First-principles data

PBE0-D3(BJ) run on gaseous InMe3(OH2) finished: magnitude of the dipole moment = 2.84 D, HOMO eigenvalue = -6.64 eV, calculated HOMO/LUMO gap, ΔEH-L = 5.78 eV, zero-point vibrational energy = 340.1 kJ/mol, standard entropy S° at 298 K = 449 J/(mol K), harmonic wavenumber of the strongest infrared band = 358 cm-1
transition-state theory on r2SCAN+rVV10 run on a-Si3N4 with 4.3 NH2/nm² and 4.3 NH/nm², MoO2Cl2 adsorbed on a full inhibitor layer of benzenethiol (bound by PhSH + NH2* → C6H5S* + NH3; 3.4 per nm²), supercell area 1.16 nm², p_gas = 10 Pa (remark: not checked against measurements; one patch of a glass that a learned potential made; the slab has a lower form; with estimated vibrations) finished: log₁₀ of the equilibrium fractional surface coverage of the undissociated molecule at 400 °C, reactions excluded = -8.9
PBE0-D3(BJ)//ωB97X-D3(BJ) run on gas-phase dissociation Ru(C4H6)(CO)3 → Ru(CO)3 + 1,3-C4H6, ligand: butadiene (remark: not checked against measurements) finished: bond dissociation energy (BDE) at 0 K = 2.75 eV
r2SCAN-D4//PBE0-D3(BJ) run on gas-phase reaction Ru(iPr-amd)2(CO)2 + NH3 → Ru(NH2)(iPr-amd)(CO)2 + HiPr-amd, iPr-amd: N,N'-diisopropylacetamidinato (remark: not checked against measurements; the saddle lies below the separated products; the barrier from the reactants' complex may be much higher) finished: single-step enthalpy barrier at 298 K from separated reactants = 8.9 kJ/mol
transition-state theory with Eckart tunneling on ωB97M-V//ωB97X-D3(BJ) run on gas-phase reaction Hf(N(CH3)2)3Cp + cyclo[OSiH2OSiH2] → Hf(OSiH2OSiH2N(CH3)2)(N(CH3)2)2Cp, second reactant: a molecular model of a siloxane ring of two Si; surface modeled: silica (remark: not checked against measurements; in ωB97M-V at 300 °C it's limited by collisions, so only an upper bound; overstated, as the saddle lies below the reactants) finished: decadic logarithm of the reaction rate constant in cm³ per molecule per second at 100 °C in the high-pressure limit = -9.6, decadic logarithm of the reaction rate constant in cm³ per molecule per second at 200 °C in the high-pressure limit = -9.5, decadic logarithm of the reaction rate constant in cm³ per molecule per second at 300 °C in the high-pressure limit = -9.5, decadic logarithm of the reaction rate constant in cm³ per molecule per second at 400 °C in the high-pressure limit = -9.5
r2SCAN+rVV10 run on a shorted capacitor of tetragonal (P4mm) PbTiO3 (001) between Pt(001) electrodes, 17 cation planes thick, ending in TiO2, fcc Pt strained to fit the film, abrupt single-domain model, with Sn in place of all the outermost cations at its top interface, polarized away from the top interface, planes counted from the interface that the polarization points away from (remark: not checked against measurements) finished: polar cation–anion offset (out of plane, cation plane no. 13) = 0.34 angstrom, polar cation–anion offset (out of plane, cation plane no. 14) = 0.46 angstrom, polar cation–anion offset (out of plane, cation plane no. 15) = 0.34 angstrom, polar cation–anion offset (out of plane, cation plane no. 16) = 0.43 angstrom, polar cation–anion offset (out of plane, cation plane no. 17) = 0.42 angstrom
harmonic transition-state theory on r2SCAN+rVV10//rev-vdW-DF2 run on reaction NH* + O* → OH* + N* on Si-terminated MnP-type RhSi(011) (axes b < a < c) (remark: the same calculation in rev-vdW-DF2 missed its lab check on barriers) finished: common logarithm of the rate constant of the back reaction in s⁻¹ per site, at 300 °C and unit coverages = 8.1
PBEsol on r2SCAN+rVV10 geometries run on unsupported (101) nanosheet comprising 8 cationic layers of orthorhombic Pca21-Hf0.5Zr0.5O2, polar axis c, Hf and Zr in alternate planes, at -1.5% biaxial strain, bare, faces named by its polarization as cut (remark: not checked against measurements; the film left that phase as it relaxed, and what it became depends on the search) finished: surface excess energy per unit area, averaged over both sides and referenced to the equally strained crystal = 1.826 J/m2, energy relative to the unstrained bulk monoclinic (P21/c) phase = 579.2 meV per cation, vacuum level (VL) offset of the +P face with respect to the −P face = 0.18 eV
LAK on r2SCAN geometries run on a-InGaZnO4 model prepared by cooling at 3 K/ps, Ga atom (neighbours O at 1.87, 1.90, 1.96, 1.96 and 2.02 Å; nearest metal In at 2.95 Å; 4.26 Å from the defect) at interstitial H (charge 0; as H on metal; nearest metals Zn at 1.8 Å, Ga at 2.7 Å, Zn at 2.8 Å, Ga at 3.1 Å and Ga at 3.2 Å) (remark: a learned potential made the glass; this form is never the stable one in HSE06) finished: integrated s spin density within the atom's PAW sphere = 0.000 electrons, np↑ − np↓ within the atomic PAW sphere = 0.002 electrons, spin-up minus spin-down d occupation in the atom's PAW sphere = 0.002 electrons
spin-polarized r2SCAN+rVV10 on geometries relaxed without spin run on shorted SrRuO3(001)/PbZr0.5Ti0.5O3(001)/SrRuO3(001) MFM stack (tetragonal P4mm ferroelectric, RuO2 electrode termination), 17 cation planes thick, ending in PbO, ordered alloy, cubic perovskite SrRuO3 strained to fit the film, abrupt single-domain model (remark: the same calculation in HSE06 missed its lab check; sensitive to spin) finished: electron barrier Φe at the interface with negative bound polarization charge = 2.01 eV, electron barrier Φe at the interface with positive bound polarization charge = 0.56 eV, hole Schottky barrier height with polarization pointing away from the interface = 0.82 eV, Φp (P pointing toward the interface) = 2.26 eV
DLPNO-CCSD(T)/CBS//B3LYP-D4 plus ωB97M-V/SMD solvation run on aqueous wet-etch step in which two HF together break the Si-O bond of the SiO2 model Si(OH)F2-OSiH3, 1 M pre-complexed etchant, +3 explicit H2O, associative route (remark: this method missed its lab check) finished: ΔG(separated reactants → reactant complex) at 25 °C = 40.5 kJ/mol, ΔG‡(TS1) vs. separated reactants (Si–F formation, 25 °C) = 47.0 kJ/mol, ΔG(INT1, adduct) at 25 °C relative to separated reactants = 24.0 kJ/mol, free energy of the second transition state (2 hydrogen transfers) with respect to the isolated reactants at 25 °C = 39.3 kJ/mol, relative free energy at 25 °C of the adduct formed as the second intermediate, with the sum of the isolated reactants set to zero = 33.9 kJ/mol, Gibbs energy of the fourth transition state relative to the separated reactants (Si-F forms and H transfer, 25 °C) = 33.6 kJ/mol
r2SCAN run on OsAl (space group Pm-3m), B migration by the interstitial mechanism, at the highest saddle for diffusion in three dimensions, B next to 4 Os and 1 Al finished: vibrational quantum of B for the lower of two modes orthogonal to the reaction coordinate (rigid host) = 50 meV, higher vibrational energy ħω of B perpendicular to the migration path (host atoms fixed) = 131 meV
PBE0-D3(BJ)//ωB97X-D3(BJ) run on the gas-phase dissociation Mo(C6H6)(CO) → Mo(CO) + C6H6 (remark: not checked against measurements) finished: bond dissociation energy (BDE) at 0 K = 2.55 eV
r2SCAN+rVV10 run on amorphous Al2O3 with 7.2 OH/nm², reaction BuCCH → C6H9* + H* (by C-H scission; BuCCH = 1-hexyne), 1.11 nm² supercell (remark: one patch of a glass that a learned potential made; the slab has a lower form) finished: H–O separation at the saddle point for the bond that forms = 1.17 angstrom, C–Al separation at the saddle point for the bond that forms = 2.09 angstrom, C–H separation at the saddle point for the bond that breaks = 1.43 angstrom, TS imaginary frequency (lower bound) = 750 cm-1
rev-vdW-DF2 run on SiH2Cl2* → SiHCl2* + H* on Ni/Si-terminated NiSi(111) (remark: this method missed its lab check) finished: transition-state energy relative to the adsorbed reactant = 0.18 eV, transition-state level on the energy profile, with the gas-phase reactant as zero = -0.22 eV
DD-PBE0 on HSE06 geometries run on diamond cubic Si (space group Fd-3m), Ta on Si's site, charge 0, spin 1/2, about D2d symmetry, nucleus: Si with 4 Si at 2.35 to 2.36 Å, 5.98 Å from the atom with the most spin, mean of 8 alike finished: local spin population from Voronoi analysis = 0.004 electrons
HSE06 (partly with r2SCAN force constants) + T-matrix and Boltzmann transport run on 3C-SiC (space group F-43m), As on Si's site, charge +1, no free-carrier scattering (remark: the same calculation in r2SCAN missed its lab check on dopants that give free carriers; the defect's scattering is probably a little low; may not be converged in the phonon mesh) finished: lattice heat conductivity for 1 × 10¹⁷ defects per cubic centimetre at 300 K = 540 W/m·K, κ_lat(300 K) at a defect concentration of 1×10¹⁸ cm⁻³ = 529 W/m·K, lattice heat conductivity for 1 × 10¹⁹ defects per cubic centimeter at 300 K = 457 W/m·K, lattice thermal conductivity κL (300 K, 1e20 defects/cm³) = 275 W/m·K, κ_lat(300 K) at a defect concentration of 1×10²¹ cm⁻³ = 118 W/m·K
optB88-vdW//rev-vdW-DF2 run on reaction TiCl4* + SiI3* → TiCl3* + SiClI3* on Si-terminated C49-TiSi2(021) (axes a < c < b) (remark: the same calculation in rev-vdW-DF2 missed its lab check; the surface itself rearranges; an adsorbate has partly split; close to its periodic image, so may depend on the cell's size; DFT didn't follow the whole path) finished: barrier height from the separately adsorbed reactants = 0.31 eV
scalar-relativistic MP2 run on isolated neutral P–Cr atom pair, lowest electronic state found, relative to the separated-atom limit (remark: not checked against measurements) finished: interaction energy at a separation of 0.5 Å = 761.2 eV, interaction energy at a separation of 0.6 Å = 450.6 eV, interaction energy at a separation of 0.7 Å = 282.2 eV, interaction energy at a separation of 0.8 Å = 171.9 eV, interaction energy at a separation of 0.9 Å = 102.5 eV, interaction energy at a separation of 1 Å = 62.77 eV
r2SCAN-D4//ωB97X-D3(BJ) run on gaseous MoCp2, name: bis(cyclopentadienyl)molybdenum (remark: not checked against measurements) finished: EA (vertical) = 0.27 eV, EA_adiab = 0.50 eV, vertical detachment energy (VDE) of the anion = 0.58 eV
B2GP-PLYP-D3(BJ)//ωB97X-D3(BJ) run on the gas-phase dissociative electron attachment e⁻ + Si(iPr)Cl2 → Si(iPr)Cl⁻ + Cl (remark: not checked against measurements) finished: reaction threshold energy from thermochemistry at 0 K = 2.50 eV
transition-state theory on r2SCAN+rVV10 run on dried amorphous SiO2, with strained, exposed Si and 1.4 free OH per nm², reaction [C4H9S]* + HfCl4 → Cl* + [C4H9S]HfCl3 at a full inhibitor layer of butanethiol (bound by BuSH → C4H9S* + H*; 0.7 per nm²), 1.45 nm² cell, gas at 10 Pa (remark: not checked against measurements; one patch of a glass that a learned potential made; the slab has a lower form; with estimated vibrations) finished: log10 of the frequency factor for reaction of the adsorbed molecule in s⁻¹ at 250 °C = 13.1, log10 of the rate constant from the adsorbed state in s⁻¹ at 250 °C = -2.7
rev-vdW-DF2 run on reaction 3 Al(CH3CH(CH2)CH3)3(g) + Sc(N(CH3)2)3(g) → Al3Sc(s) + 9/2 CH3CH(CH3)CH3(g) + 9/2 CH3C(CH2)CH3(g) + 3 CH3NCH2(g) + 3/2 H2(g) (remark: this method missed its lab check, putting depositions too far uphill) finished: E_elec(products) − E_elec(reactants) = 2.56 eV, reaction free energy at 200 °C with each gas at 1 bar = -4.70 eV, reaction free energy at 300 °C with each gas at 1 bar = -6.06 eV, reaction free energy at 400 °C with each gas at 1 bar = -7.41 eV
LAK on r2SCAN geometries run on a-InZnO (In:Zn = 5:1), O atom (bonded to 3 In; 3.62 Å from the defect) at interstitial H (charge -1; as a hydroxyl; nearest metals Zn at 2.4 Å, Zn at 2.5 Å, In at 2.7 Å, In at 2.7 Å and In at 3.5 Å) (remark: such values missed their lab check; a learned potential made the glass; it may ionize in a larger cell; metals trap two of the electrons, and in HSE06 such forms are almost never as stable as charge +1; includes a lasting rearrangement of the glass) finished: ¹⁷O quadrupole coupling constant (C_Q) = 4.43 MHz
r2SCAN run on amorphous In-Ga-Zn oxide (In:Ga:Zn = 1:1:2), Zn atom (bonded to 4 O; 3.92 Å from the defect) at an O vacancy (charge 0; the missing O was bonded to 1 In, 1 Ga and 2 Zn; nearest metals Zn at 1.6 Å, In at 1.9 Å, Zn at 2.3 Å, Ga at 2.5 Å and Zn at 3.2 Å) (remark: not checked against measurements; a learned potential made the glass; it may ionize in a larger cell; includes a lasting rearrangement of the glass; with the core hole its sign may differ) finished: Zn 1s BE shift (initial state only) vs. mean Zn BE of the defect-free film = -0.32 eV, defect-induced initial-state shift in the Zn 1s binding energy of the same atom = 0.01 eV
ωB97M-V//ωB97X-D3(BJ) run on gaseous IrCp(thf), name: (cyclopentadienyl)(tetrahydrofuran)iridium (remark: a ground state's spin is unsure) finished: Ir 5d character of the orbital vacated on vertical ionization = 52 %, C 2p character of the orbital vacated on vertical ionization = 41 %, proportion of the orbital vacated on vertical ionisation lying outside the occupied shells of the free atoms = 5 %, root-mean-square (RMS) radius of the orbital from which the electron is removed in vertical ionization = 1.8 angstrom
harmonic transition-state theory on optB88-vdW//rev-vdW-DF2 run on I2* dissociation into 2 I* on the Al/Ir-terminated IrAl(110) surface (remark: the same calculation in rev-vdW-DF2 missed its lab check on barriers; no saddle, as the path falls straight to the products; a reactant or product has no intact minimum) finished: common logarithm of the rate constant of the back reaction in s⁻¹ per site, at 300 °C and unit coverages = -7.8
LAK + defect scattering theory run on Rh (space group Fm-3m), Al on Rh's site finished: residual resistivity per atomic percent in the dilute limit = 3.13 μΩ cm per at.%
a collision-limit estimate on r2SCAN-D4//PBE0-D3(BJ) run on gas-phase reaction AgCl(CNMe) → AgCl + CNMe, CNMe: methyl isocyanide (remark: not checked against measurements) finished: upper bound on log10(k∞/s⁻¹) at 200 °C = -2.3, upper bound on log10(k∞/s⁻¹) at 300 °C = 1.2, upper bound on log10(k∞/s⁻¹) at 400 °C = 3.7
transition-state theory on rev-vdW-DF2//r2SCAN+rVV10 (no better than guessing on published processes) run on Ru(0001) (clean) vs. a-Al2O3 (7.2 OH nm⁻²), initial uptake of tricarbonyl(trimethylenemethane)ruthenium after the inhibitor aniline (100 Pa; a layer with a one-molecule gap in each cell wherever it stays), gas-phase precursor at a pressure of 10 Pa (remark: this method missed its lab check on sticking probabilities; first steps on ideal surfaces, not a film's selectivity; one patch of a glass that a learned potential made; the limits are for a further step that takes 1 s or no time; the slab has a lower form; this approach missed its lab check on selectivity; uptake on Ru(0001) may be too high) finished: lower bound on log10 of the ratio of uptake rates, Ru(0001) to Al2O3, at 150 °C = 9.8, lower bound on log10 of the ratio of uptake rates, Ru(0001) to Al2O3, at 250 °C = 9.0, lower bound on log10 of the ratio of uptake rates, Ru(0001) to Al2O3, at 350 °C = 8.5, upper estimate of log10 of the uptake rate on Ru(0001) relative to Al2O3 at 150 °C = 13.6, upper estimate of log10 of the uptake rate on Ru(0001) relative to Al2O3 at 250 °C = 12.2, upper estimate of log10 of the uptake rate on Ru(0001) relative to Al2O3 at 350 °C = 12.0
CCSD(T)//ωB97X-D3(BJ) run on ionizing electron–HfF2(NH3) collision in the gas phase that yields the HfF2 cation, a neutral NH3 fragment and 2 free electrons (remark: not checked against measurements; the spin-orbit correction may lower a closed shell slightly too much) finished: reaction threshold energy from thermochemistry at 0 K = 8.71 eV
r2SCAN+rVV10 run on Cl-covered Si(001)-2×1, reaction PH3(g) + Cl* → PH2* + HCl(g) (exchange with a surface group; the two bonds swap partners) at a surface Ge atom next to Si, 2.36 nm² cell (remark: not checked against measurements; includes a rearrangement after desorption) finished: overall energy barrier including desorption (largest rise from any state to a later one) = 0.67 eV